crystal & space group & system & method & remark & result \\
\hline
BiPS4 & Ibca & self-trapped electron & r2SCAN+rVV10 & no self-trapped carrier was found & self-trapping energy EST 0.00 eV \\
CaTe₂O₅ & P2₁/c, No. 14 & self-trapped electron polaron & DFT-r2SCAN & - & self-trapping energy EST 0.93 eV; energy level below the conduction band minimum 2.72 eV; lattice distortion energy 1.79 eV; hopping energy barrier E_hop 0.59 eV \\